DFT results

Task: estimate the DFT-r2SCAN result for P on Al's site in luzonite Ga3AlAs4 [P-43m] (an ordered alloy).
Answer: nearest-neighbour P–As distance, charge state 0 2.36 angstrom, magnitude of the P displacement from its lattice site for defect charge 0 1.29 angstrom, nearest-neighbour P–As distance, charge state -1 2.38 angstrom and magnitude of the P displacement from its lattice site for defect charge -1 1.10 angstrom